First-principles data

HSE06 ΔSCF on r²SCAN+rVV10 geometries run on hydroxylated bixbyite In2O3(111), with 3.4 bridging OH per nm², surface In atom (bonded to 5 O, and to O of the adsorbate; 1.2 Å below the adsorbate-free surface's top heavy atom; In-O 2.09 to 2.48 Å, In-adsorbate O 2.12 Å) beside intact adsorbed HCOOH, coverage 0.56 per nm² (remark: at best metastable, as a reacted form is lower) finished: In 3d5/2 core-level shift with respect to the substrate line = 0.53 eV